Computed values

| compound | system | theory | mean length of the bonds involved in the stretch [Å] |
|---|---|---|---|
| α-cristobalite SiO2(101) with 4.9 single silanols per nm² | band of the Si-O stretch of OH bonded to Si (mixed with the bend of OH bonded to Si; motion of the slab's own bonds; 4 modes per cell) at the reacting site before the step O-H* + HfCp(NMe2)3 → O-Hf(C5H5)(NMe2)2* + HNMe2, 1.6 nm² cell | rev-vdW-DF2 | 1.645 |